DFT results

Q: What does DFT (r2SCAN) give for the vanadium manganese boride VMnB4 (P6/mmm, #191)?
A: The largest atomic moment is 2.60 μB, the magnetisation is 0.55 T, the size of the spin polarisation at Fermi level is 45 % and the lead of parallel spins over the best other order is 23 meV per magnetic atom.

Task: estimate the hybrid DFT (HSE06) result for LuHfO3F (P21, #4).
Answer: volume 11.9 Å³/atom